* alpha-W2La2O9, Mo_La (site 1 of 2), site fraction 1/4: SCAN+rVV10 net spin magnetization integrated over the cell 3 Bohr magnetons, max. atomic spin moment m_s 2.395 Bohr magnetons
* monoclinic ZrO2 in P21/c, Mo substituting for Zr, 1 in 8: GGA-PBEsol net spin magnetization integrated over the cell 2 Bohr magnetons, max. atomic spin moment m_s 1.141 Bohr magnetons
* CsH2I in Pmmn, Te_I, site fraction 1/8: WC net spin magnetization integrated over the cell 1 Bohr magnetons, max. atomic spin moment m_s 0.812 Bohr magnetons
* VZr2Se6, Br_Se in a sheet, site fraction 1/24: GGA-PBEsol (remark: doubtful) net spin magnetization integrated over the cell 5.388 Bohr magnetons